Calculated properties

unmodified β-Ga2O3(010) surface, ligand transfer O* + TiF4 → O-TiF3* + F*, which hands F to a top Ga atom (originally bonded to 3 O), surface unit cell of 1.37 nm²
functional: r²SCAN+rVV10
remark: the saddle may be that of another motion; the surface is metastable, as it has a lower form
transition-state Bader charge of the reacting Ga atom: 2.00 e
transition-state Bader charge of the reacting O atom: -1.23 e
transition-state Bader charge of the reacting Ti atom: 2.42 e
transition-state Bader charge of the reacting F atom: -0.74 e

clean GaAs(110) surface, etch step (*As)2(*AsH)GaF → the surface without it + GaF(g) (GaF leaving; once the site has reacted with 1 HF), 1.35 nm² supercell
functional: r²SCAN+rVV10
remark: a structure isn't fully relaxed; it's only for a move to another site; the saddle may be that of another motion; charges from the smooth valence density
transition-state Bader charge q of the reacting gallium atom: 0.90 e

GaN(0001), with three F for every four top Ga atoms, ligand transfer F* + SiHCl(CH3)2 → Cl* + SiHF(CH3)2, which hands Cl to a top Ga atom (originally bonded to 3 N and 3 F), 1.40 nm² cell
functional: r²SCAN+rVV10
remark: the polar slab has an unscreened field
transition-state Bader charge of the reacting Ga atom: 1.83 e
transition-state Bader charge of the reacting F atom: -0.78 e
transition-state Bader charge of the reacting Si atom: 2.88 e
transition-state Bader charge of the reacting Cl atom: -0.73 e